* diamond cubic Si (space group Fd-3m), Pt on Si's site next to Sn on Si's site, charge -1, spin 1/2, about C1 symmetry, nucleus: Si with 4 Si at 2.31 to 2.36 Å, 3.88 Å from the atom with the most spin: HSE06 (remark: sensitive to the k-mesh; the isotropic part lacks core polarization) weakest principal silicon-29 hyperfine coupling -24.3 MHz, ²⁹Si hyperfine parameter A_2 (principal values ordered by magnitude) -24.4 MHz, largest-magnitude principal component of A(²⁹Si) -32.5 MHz